Within r²SCAN+rVV10, GaN(10-10) terminated with one F per top Ga and one H per top N, after adsorption of 1.0 HF per nm² (0.99 nm² cell) is found to have a mean Bader charge (added H bonded to 1 F) of 0.76 e and a mean H-F bond length (added H bonded to 1 F) of 0.946 Å.

Within r²SCAN+rVV10, silicon (100) surface, initially bare with p(2×2) buckled dimers, with 3.4 × 10¹⁴ I atoms/cm² adsorbed (1.18 nm² cell) is found to have a mean Bader charge (added I bonded to 1 Si) of -0.54 e and a mean I-Si bond length (added I bonded to 1 Si) of 2.461 Å.

Within r²SCAN+rVV10, initially bare monoclinic WO3(001), after adsorbing 3.7 HF per nm² (1.08 nm² cell) is found to have a mean Bader charge (added H bonded to 1 O) of 0.64 e and a mean H-O bond length (added H bonded to 1 O) of 0.975 Å.

Within r²SCAN+rVV10, the surface formed by adsorbing HBr on bare rutile GeO<sub>2</sub>(110) at an areal density of 3.7 nm⁻² (1.07 nm² cell) (remark: sensitive to the slab's thickness) is found to have a mean Bader charge (added Br bonded to 1 Ge) of -0.50 e and a mean Br-Ge bond length (added Br bonded to 1 Ge) of 2.435 Å.

the reconstructed clean β-Si<sub>3</sub>N<sub>4</sub>(0001) surface after adsorption of 12.0 Cl/nm² (1.50 nm² cell) was studied in r²SCAN+rVV10 (remark: a rebuilt layer, which a real surface needn't reach), where its mean Bader charge (added Cl bonded to 1 Si) equals -0.77 e and its mean Cl-Si bond length (added Cl bonded to 1 Si) equals 2.025 Å.

initially bare rutile SnO2(110), after replacing 4.7 O per nm² by S (1.29 nm² cell) was studied in r²SCAN+rVV10 (remark: sensitive to the slab's thickness), where its mean Bader charge (added S bonded to 3 Sn) equals -0.86 e and its mean S-Sn bond length (added S bonded to 3 Sn) equals 2.568 Å.

F-adsorbed Nb(110) (θ = 26.1 F/nm², initially adsorbate-free surface) (0.92 nm² cell) was studied in r²SCAN+rVV10 (remark: a rebuilt layer, which a real surface needn't reach), where its mean Bader charge (added F bonded to 3 Nb) equals -0.74 e and its mean F-Nb bond length (added F bonded to 3 Nb) equals 2.192 Å.